crystal & space group & case & method & remark & result \\
\hline
pristine β-Si$_{3}$N$_{4}$(0001) & - & C atom (in C3H9Si; bonded to 3 H and Si, and to Si of the surface) of the adsorbed product of the step SiMe3(NMe2) → SiMe3* + NMe2*, areal coverage of 0.67 per square nanometer & r2SCAN on r2SCAN+rVV10 geometries & the surface is metastable, as it has a lower form; the product may have lower forms & Bader charge of C (ground state) -1.04 e; Bader charge of C (with the core hole, counting its charge) -1.58 e; adsorbate's gain of Bader electrons with the core hole (which overstates the charge transfer) 0.24 \\
amorphous In-Zn oxide (In:Zn = 2:1) & - & Zn atom (bonded to 4 O; 3.77 Å from the defect) at interstitial H (charge -1; as H on metal; nearest metals Zn at 1.6 Å, Zn at 1.7 Å, In at 3.0 Å, Zn at 3.3 Å and In at 3.4 Å) & LAK on r2SCAN geometries & such values missed their lab check; a learned potential made the glass; usually not the lowest form at this charge & quadrupole coupling C_Q of ⁶⁷Zn 18.7 MHz \\
isolated Ag⁰–Bi⁰ atom pair & - & lowest of the calculated electronic states & scalar-relativistic r2SCAN & - & energy of the next electron configuration found above the lowest (0.4 Å apart) 0.18 eV; energy of the next electron configuration found above the lowest (0.6 Å apart) 0.03 eV; energy of the next electron configuration found above the lowest (1.2 Å apart) 0.18 eV; energy of the next electron configuration found above the lowest (1.3 Å apart) 0.52 eV; energy of the next electron configuration found above the lowest (1.4 Å apart) 0.21 eV; energy of the next electron configuration found above the lowest (1.5 Å apart) 0.72 eV \\
surface reaction CHC_ads → C2_ads + H_ads on NiSi(111), Ni/Si termination & - & - & harmonic transition-state theory on r2SCAN+rVV10//rev-vdW-DF2 & the same calculation in rev-vdW-DF2 missed its lab check on barriers; the surface itself rearranges & log10 of the forward rate constant in s⁻¹ (200 °C) 5.1; log10 of the forward rate constant in s⁻¹ (300 °C) 6.6; log10 of the forward rate constant in s⁻¹ (400 °C) 7.7; log10 of the backward rate constant in s⁻¹ (300 °C, per site at unit coverages) 4.4 \\
AlIr & Pm$\bar{3}$m, no. 221 & (111) facet, outer planes as cut: Ir/Al/Ir/Al at depths of 0.0/0.9/1.7/2.6 Å & RPBE//rev-vdW-DF2 & not checked against measurements & work function 4.69 eV \\
the aqueous cleavage of the Si-O bond of Si(OSiH3)2(OCH3)-OSiH3 (a cluster model of SiO2) by water & - & 3 further explicit waters, in pure water, associative path & PBE0-D3(BJ)/SMD//B3LYP-D4 & this method missed its lab check; in ωB97M-V/SMD it lies below a neighboring minimum, so is no barrier from that side & Gibbs energy of the second transition state relative to the separated reactants (H transfer, 25 °C) 79.6 kJ/mol; Gibbs energy of the third transition state relative to the separated reactants (H transfer, 25 °C) 76.5 kJ/mol; Gibbs energy of the fourth transition state relative to the separated reactants (Si-O breaks, 25 °C) 76.8 kJ/mol \\
TiSi$_{2}$ & Fddd, no. 70 & point defect $\mathrm{Rh_{Ti}}$, element-rich limits at μ$_{i}$ = μ$_{i}$(pure element) or where a vacancy formation energy reaches zero, other compounds neglected & PBEsol on r2SCAN geometries & not checked against measurements & solution energy (Ti-rich, Rh from bulk Rh) 0.58 eV; solution energy (Si-rich, Rh from bulk Rh) -1.43 eV \\
the aqueous cleavage of the Si-N bond of Si(NH2)2F-NHSiH3 (a cluster model of silicon nitride) by H2O2 (keeping its O-O bond) & - & 3 further explicit waters, etchant at 1 mol/L, an alternative to the lowest path found, associative path & r2SCAN-D4/SMD//B3LYP-D4 & this method missed its lab check; a structure keeps a stray imaginary mode; ωB97M-V's Si-N barriers are far below those from measured etch rates & Gibbs energy barrier at 25 °C (largest rise from the reactants or any minimum reached first) 40.0 kJ/mol \\
amorphous indium gallium zinc oxide with an atomic ratio of In:Ga:Zn = 2:2:1 & - & O atom (bonded to 1 In, 1 Ga and 2 Zn; 3.90 Å from the defect) at interstitial H (charge -1; as H on metal; nearest metals Zn at 1.8 Å, In at 1.8 Å, Ga at 2.5 Å, Ga at 3.1 Å and In at 3.2 Å) & DFT (r2SCAN) & such values missed their lab check; a learned potential made the glass; usually not the lowest form at this charge & quadrupole coupling C_Q of ¹⁷O -2.35 MHz; field-gradient asymmetry η 0.81 \\
a-InGaZnO$_{4}$ cooled at a rate of 3 × 10¹² K/s & - & O atom (bonded to 1 Ga and 3 Zn; 3.16 Å from the defect) at an O vacancy holding one H (charge +1; as H on metal; the missing O was bonded to 2 Ga and 1 Zn; nearest metals Ga at 1.7 Å, Zn at 1.8 Å, Ga at 2.1 Å, Zn at 3.6 Å and In at 3.6 Å) & DFT (r2SCAN) & such values missed their lab check; a learned potential made the glass; includes a lasting rearrangement of the glass & quadrupole coupling C_Q of ¹⁷O -2.30 MHz; field-gradient asymmetry η 0.60 \\
amorphous indium gallium zinc oxide with an atomic ratio of In:Ga:Zn = 1:2:1 & - & O atom (bonded to 3 In; 2.81 Å from the defect) at an O vacancy holding two H (charge 0; as two H on metals; the missing O was bonded to 1 In, 2 Ga and 1 Zn; nearest metals Ga at 1.8 Å, Ga at 2.1 Å, In at 2.1 Å, Zn at 2.6 Å and Zn at 3.6 Å) & LAK on r2SCAN geometries & such values missed their lab check; a learned potential made the glass & quadrupole coupling C_Q of ¹⁷O 5.45 MHz \\
α-quartz SiO$_{2}$ & - & $\mathrm{V_{O}}$-$\mathrm{Ge_{Si}}$ pair, charge +1, spin 1/2, about C1 symmetry, nucleus: Si with 4 O at 1.61 to 1.62 Å, 3.11 Å from the atom with the most spin & PBEsol on HSE06 geometries & this charge is never the stable one; the isotropic part lacks core polarization & isotropic ²⁹Si hyperfine coupling a -32.4 MHz; axial ²⁹Si hyperfine coupling b (A∥ = a + 2b) -2.41 MHz \\